Computed values

Formula; Space group; Method; Remark; Result
SrBi2Ta2O9; Cmc21; r2SCAN+rVV10 and r2SCAN; signs depend on the cell's orientation; "piezoelectric stress coefficient e15 -0.83 C/m2; piezoelectric stress coefficient e24 -0.18 C/m2; piezoelectric stress coefficient e31 -0.14 C/m2; piezoelectric stress coefficient e32 -0.25 C/m2; piezoelectric stress coefficient e33 -0.68 C/m2"
Ca2WO5; C2; r2SCAN; signs depend on the cell's orientation; "piezoelectric stress coefficient e14 -0.04 C/m2; piezoelectric stress coefficient e16 0.02 C/m2; piezoelectric stress coefficient e21 0.02 C/m2; piezoelectric stress coefficient e22 0.98 C/m2; piezoelectric stress coefficient e23 -0.18 C/m2; piezoelectric stress coefficient e25 0.11 C/m2"